Calculated properties

We ran TASK on W on Si's site near the interface of Si4O5N2 on Si(001) (1.4 Å into the amorphous Si4O5N2 from interface 2, at a site bonded to 1 N + 3 O) (remark: one site in one model; includes a wider rearrangement of the stack; its rebonding leaves an atom further out short of a bond; the same calculation in HSE06 missed its lab check) and found that its effective correlation energy U (charge 0) is 0.21 eV and its effective correlation energy U (charge -1) is 0.66 eV.
When the reaction Sb(CH3)3(g) → Sb(CH3)2* + CH3* (dissociative adsorption; Sb(CH3)2 goes to the Ge adatom and CH3 to the Ge rest atom) at an adatom and the nearest rest atom (bare Ge and bare Ge) on clean Ge(111)-(2×2) adatom reconstruction (slab model with a 1.66 nm² lateral cell) is calculated with RPBE//r2SCAN+rVV10 (remark: not checked against measurements), the adsorption energy before reaction (negative if bound) is 0.19 eV and the reaction energy (from the separated reactants to the product) is -0.73 eV.
We ran r2SCAN on a freestanding (001) thin film (t = 0.4 nm) of Mo$_{2}$N (I4$_{1}$/amd, #141) (6 atomic planes thick, at 300 K, I ∥ the poorer-conducting in-plane <100> axis) (remark: not checked against measurements) and found that its ballistic conductance per width (Fermi level shifted by -0.1 eV) is 1.29 G₀/nm.
When a free-standing 1.17 nm thick (110) film of Nb (Im-3m) (5 atomic layers, with 6.4 N atoms/nm² adsorbed in an ordered layer on the top face) is calculated with r2SCAN (remark: magnetic here, unlike the bulk, perhaps spuriously; functionals differ widely on its moments), the density of states at the Fermi level (per atom of the conductor) is 1.09 states/(eV atom).
When Co on Zr's site in monoclinic ZrO2 (P21/c) (charge +1, spin 2, about C1 symmetry, nucleus: O with 1 Co at 2.02 Å and 3 Zr at 2.17 to 2.51 Å, 2.02 Å from the atom with the most spin) is calculated with PBEsol on HSE06 geometries (remark: a lower, rearranged state exists; the ground state is unsure; another electronic state than HSE06's), the isotropic ¹⁷O hyperfine coupling a is -4.33 MHz, the axial ¹⁷O hyperfine coupling b (A∥ = a + 2b) is -1.92 MHz, the quadrupole coupling eQVzz/h of ¹⁷O is -3.99 MHz and the net spin on the atom (in its Voronoi cell) is 0.060 electrons.
When a single O atom inserted into amorphous Mo$_{36}$Si$_{18}$N$_{46}$ (averaged over structural models) is calculated with r2SCAN (remark: not checked against measurements; the glass itself settled at a saddle, which makes this unsure; a most stable site has a host atom moved to another place, and a lower one may have been missed; a learned potential made the glass), the zero-point correction to the activation energy of diffusion is -0.02 eV.
We ran transition-state theory on rev-vdW-DF2//r2SCAN+rVV10 on the reaction N2H4(g) → N2H3* + H* (dissociative adsorption; N2H3 goes to the In rest atom and H to the In adatom) at an adatom and the nearest rest atom (bare In and bare In) on clean (2×2)-reconstructed InN(0001) with indium adatoms (slab model with a 1.30 nm² lateral cell) (remark: r2SCAN+rVV10 missed its lab check on barriers; its electronic state is in doubt) and found that its log10 of the rate of crossing the barrier in s⁻¹ (from the gas at 1 Torr, per free site, 400 °C) is 3.3, its log10 of the rate of crossing the barrier in s⁻¹ (from the gas at 1 Torr, per free site, 550 °C) is 3.0 and its log10 of the rate of crossing the barrier in s⁻¹ (from the gas at 1 Torr, per free site, 700 °C) is 2.9.
We ran r2SCAN on a Ga atom (bonded to 5 O; 3.77 Å from the defect) at an O vacancy holding two H (charge +2; as one H on metal and a hydroxyl; the missing O was bonded to 1 In and 2 Ga; nearest metals Ga at 1.8 Å, Ga at 1.9 Å, In at 2.3 Å, Ga at 3.1 Å and Ga at 3.3 Å) in amorphous In-Ga-O with In:Ga = 1:5 (remark: not checked against measurements; a learned potential made the glass; without the cell's charged background, about 0.2 eV higher per unit of positive charge; with the core hole its sign may differ) and found that its initial-state Ga 1s binding-energy shift (relative to its element's mean in the defect-free film) is 0.27 eV and its initial-state Ga 1s binding-energy shift (relative to the same atom without the defect) is 0.02 eV.
When an H atom (neighbours Ga at 1.55 Å (which has 3 O); nearest O at 2.32 and 2.51 Å) at interstitial H (charge -1; as H on metal; nearest metals Ga at 1.6 Å, Zn at 2.3 Å, Zn at 2.4 Å, Ga at 2.7 Å and Zn at 3.1 Å) in amorphous multicomponent oxide with In, Ga and Zn cations in a mole ratio of 1:3:2 is calculated with r2SCAN (remark: such values missed their lab check, which had only other elements; a learned potential made the glass; usually not the lowest form at this charge), the quadrupole coupling C_Q of ²H is 0.076 MHz and the field-gradient asymmetry η is 0.04.
We ran ωB97X-D3(BJ) on the gas-phase ligand exchange Ru(CH3)Cp(CO)2 + Al(CH3)3 → Ru(CH3)2(CO)2 + Al(CH3)2Cp and found that its Ru-C distance (reacting bond in the first reactant) is 2.25 Å, its Ru-C Mayer bond order (reacting bond in the first reactant) is 1.84, its Hirshfeld charge on the Ru in the first reactant is 0.33 e, its Al-C distance (reacting bond in the second reactant) is 1.96 Å, its Al-C Mayer bond order (reacting bond in the second reactant) is 1.05 and its Hirshfeld charge on the Al in the second reactant is 0.59 e.
We ran rev-vdW-DF2 on an ordered monolayer of the thiol C7H8S (R-SH → RS* + ½ H2, R = benzyl) on bare Pt(111) (5 molecules per nm², 2 per cell) (remark: this kind of calculation missed its lab check; such tilts were far too large) and found that its mean tilt of the tails from the surface normal is 12.5 degrees.
We ran r2SCAN ΔSCF on HSE06 geometries on an In atom (bonded to 5 O at 2.11 to 2.41 Å and 1 Cl at 2.58 Å; bonded to the added Cl; 0.4 Å into the amorphous Al2O3 from the interface) at an O vacancy with added Cl (charge +1; 2.1 Å into the amorphous Al2O3 from the interface) in a stack of amorphous Al2O3 on amorphous InGaZnO4 (remark: atoms' shifts narrowly missed their lab check; one small model of the interface; includes a wider rearrangement of the stack; the band offset between the layers probably has the wrong sign) and found that its core-level In 3d binding-energy shift (relative to the mean line inside the amorphous InGaZnO4 without the defect) is 0.88 eV.
We ran r2SCAN ΔSCF on r2SCAN+rVV10 geometries on an N atom (in C6H18N3Ti; bonded to 2 C and Ti, and to Si of the surface) of the adsorbed product of the step Ti(NMe2)4 → Ti(NMe2)3* + NMe2* on bare Si(100), with buckled dimers (p(2×2)) (coverage 0.85 per nm²) (remark: not checked against measurements; the product may have lower forms) and found that its core-level N 1s binding-energy shift (relative to N bonded to 2 C and Ti in gaseous Ti(NMe2)4) is 1.78 eV, its initial-state part of the N 1s shift (relative to N bonded to 2 C and Ti in gaseous Ti(NMe2)4) is 3.33 eV and its final-state (screening) part of the N 1s shift (relative to N bonded to 2 C and Ti in gaseous Ti(NMe2)4) is -1.55 eV.
When Se on O's site in rutile SnO2 (P42/mnm) (neutral, Se relaxed off the site, 1e20 defects/cm³, averaged over directions) is calculated with HSE06 (partly with r2SCAN force constants) + T-matrix and Boltzmann transport (remark: the same calculation in r2SCAN missed its lab check), the reduction of the lattice thermal conductivity at 300 K is 31 % and the added thermal resistivity at 300 K is 9.5 m K/kW.
We ran ωB97M-V/C-PCM//B3LYP-D4 on the aqueous cleavage of the Ge-O bond of Ge(GeH3)3-OH (a cluster model of germanium) by F⁻ (1 M etchant, 3 more waters treated explicitly, associative channel, distinct from the lowest-lying path found) (remark: this method missed its lab check; rough, as a constrained structure stands in for a saddle) and found that its Gibbs energy barrier at 25 °C (largest rise from the reactants or any minimum reached first) is 76.5 kJ/mol.
We ran r2SCAN+rVV10 on rev-vdW-DF2 geometries on an ordered monolayer of the phosphonic acid C12H24F3O3P (R-PO(OH)2 → RPO3H* + ½ H2, R = 12,12,12-trifluorododecyl) on clean Rh(111) single-crystal surface (molecules packed at 3.22 per nm², 1 to a cell) (remark: this kind of calculation missed its lab check; such changes were mostly too negative) and found that its change in work function on coating is -0.76 eV.
When a regular Si atom (as a self-trapping site) near the interface of SiO2 on Si(110) (4.0 Å into the amorphous SiO2 from interface 2, at a site bonded to 4 O, Fermi level at the VBM of Si) is calculated with r2SCAN (remark: one site in one model; not checked against measurements), the formation energy from the neutral site as built (charge 0) is 0.00 eV.
When a Rh atom occupying a Zr lattice site in ZrN (Fm-3m, #225) (element-rich limits at μ$_{i}$ = μ$_{i}$(pure element) or where a vacancy formation energy reaches zero, other compounds neglected) is calculated with PBEsol on r2SCAN geometries (remark: not checked against measurements), the solution energy (Zr-rich, Rh from bulk Rh) is 4.38 eV and the solution energy (N-rich, Rh from bulk Rh) is 1.41 eV.
When TaN (P-6m2, #187) (WC prototype, [2-1-13] tensile loading, all other stresses zero) is calculated with PBEsol (remark: past the first instability in r2SCAN), the true tensile stress (at 15% tensile strain) is 48.2 GPa, the true tensile stress (at 17.5% tensile strain) is 48.8 GPa and the true tensile stress (at 20% tensile strain) is 47.8 GPa.
When SiHCl$_{3}$ adsorbed on Ni/Si-terminated NiSi(111) precovered with 1.9 (EtCp) per nm² (slab area 1.54 × 10⁻¹⁴ cm² per cell) is calculated with r2SCAN+rVV10//rev-vdW-DF2 (remark: the same calculation in rev-vdW-DF2 missed its lab check on clean surfaces), the adsorption energy (negative if bound) is -0.53 eV.
When gaseous SnH2(vinyl) (name: dihydrido(vinyl)tin) is calculated with binary-encounter-Bethe (BEB) theory on Hartree-Fock orbitals with an ωB97M-V threshold (remark: this method missed its lab check), the peak total electron-impact ionization cross section is 9.90 Å².
When (Ca, Si)-codoped w-Al$_{0.67}$Sc$_{0.33}$N with Ca on 8.33% and Si on 8.33% of cation sites (zero stress, single Al$_{24}$Sc$_{16}$Si$_{4}$Ca$_{4}$N$_{48}$ SQS, lowest-energy unconstrained switching path found, 48 f.u. reversed) is calculated with LDA (remark: not checked against measurements), the switching barrier is 54.1 meV per formula unit.
When an O atom (neighbours Ga at 1.88 Å (which has 4 O), Ga at 1.96 Å (4 O), Zn at 2.15 Å (3 O), In at 2.16 Å (5 O); 2.33 Å from the defect) at an O vacancy (charge 0; the missing O was bonded to 2 In, 1 Ga and 1 Zn; nearest metals Zn at 1.7 Å, Ga at 2.0 Å, In at 2.4 Å, In at 2.6 Å and Ga at 3.2 Å) in amorphous multicomponent oxide with In, Ga and Zn cations in a mole ratio of 4:1:1 (broadened by 1 eV, energy scale aligned to the experimental peak of ZnO) is calculated with r2SCAN with a full core hole (remark: not checked against measurements; a learned potential made the glass), the peak cross-section of the O K-edge absorption (1st of 3 peaks) is 1.09 Mb, the peak cross-section of the O K-edge absorption (2nd of 3 peaks) is 0.95 Mb and the peak cross-section of the O K-edge absorption (3rd of 3 peaks) is 0.33 Mb.
When a Co atom occupying a Ti lattice site in anatase TiO$_{2}$ (I4$_{1}$/amd, #141) (charge -2, spin 3/2, about C2 symmetry, nucleus: Ti with 6 O at 1.83 to 2.00 Å, 3.76 Å from the atom with the most spin, mean of 2 alike) is calculated with HSE06, the net spin on the atom (in its Voronoi cell) is 0.015 electrons, the net s spin on the atom (in its PAW sphere) is 0.001 electrons and the net d spin on the atom (in its PAW sphere) is 0.016 electrons.
When a surface O atom (bonded to 2 Ta, and to Ti of the adsorbate; 1.7 Å below the adsorbate-free surface's top heavy atom; one of 2 alike) beside the adsorbed product of the step O-H* + TiCl4 → O-TiCl3* + HCl on amorphous Ta$_{2}$O$_{5}$ surface with OH at an areal density of 4.7 nm⁻² (areal coverage of 0.79 per square nanometer) is calculated with r2SCAN+rVV10 (remark: one small patch, and a learned potential made the glass; the surface is metastable, as it has a lower form; the product may have lower forms), the shortest bond length O-Ta is 2.03 Å, the longest bond length O-Ta is 2.22 Å and the bond length O-Ti (to the adsorbate) is 1.96 Å.
We ran r2SCAN on a free-standing 1.9 nm thick (10-10) film of Pd2Al3 (P-3m1) (16 atomic layers, both faces Al-terminated) (remark: not checked against measurements) and found that its excess energy over the bulk crystal (0 K, surplus atoms referred to Al metal) is 0.152 eV/atom and its excess energy per nominal surface area (0 K, surplus atoms referred to Al metal) is 1.45 J/m².
We ran HSE06 on a Pb atom occupying a Cd lattice site in zinc-blende CdTe (F-43m, #216) (spin magnetic moments of 0 and 1 μB in charge states +2 and +1, respectively) (remark: from an extrapolated curve; such barriers missed their lab check, and real ones can be far lower) and found that its classical capture barrier from the configuration-coordinate curves (electron capture at charge +2) is 0.96 eV.
When the gas-phase dissociative ionization e⁻ + GaMe2(hmds) → GaMe(hmds)⁺ + CH3 + 2 e⁻ (hmds: bis(trimethylsilyl)amido) is calculated with r2SCAN-D4//ωB97X-D3(BJ) (remark: not checked against measurements), the thermochemical threshold energy at 0 K is 8.45 eV.
When an O atom (bonded to 2 In and 1 Ga at 1.87 to 2.12 Å) in amorphous In-Ga-O with In:Ga = 2:1 (defect-free quenched configuration #3) is calculated with r2SCAN with semicore states (remark: such values missed their lab check; a learned potential made the glass), the quadrupole coupling C_Q of ¹⁷O is 4.91 MHz.
We ran PBEsol on rutile TiO2 with 1 Sc for Ti and 1 Cl for O in 16 formula units (lowest arrangement found, stress-free, space group Cm, the ideal rutile cell's axes a ≤ b) (remark: the same calculation in PBEsol on the r2SCAN+rVV10 structure missed its lab check; the rutile cell can't hold a distortion that may lower it) and found that its optical permittivity along a is 6.59, its optical permittivity along b is 6.59 and its optical permittivity along c is 7.99.
When an SnS-type monolayer of SiGeSeTe (Si and Te above, Ge and Se below) (in a form with the cell's two metals shifted opposite ways, on the polar form's lattice) is calculated with r2SCAN (remark: not checked against measurements; the gap closes away from the polar form, so it's sensitive to the k-mesh), the energy relative to the polar form is 214.50 meV per 4-atom cell.
When substitutional Te on the P site at the In-core 90° Shockley partial in InP (F-43m, #216) (Burgers vector 1/6⟨112⟩, line along ⟨110⟩, glide plane (111), core structure: glide set, with the double-period reconstruction, one defect per 16.7 Å of line) is calculated with dielectric-dependent r2SCAN hybrid on r2SCAN geometries (remark: the same calculation in r2SCAN missed its lab check in Si; includes the potential of a charged line, which depends on the cell), the binding energy to the dislocation (positive if they attract, charge +1) is 0.57 eV.